Simulation summary

With the RPA on formation and cohesion (on r2SCAN's orbitals), we obtain for TaCo in Pm-3m (remark: from ferromagnetic hcp Co) a formation energy by the RPA of -0.07 eV per atom.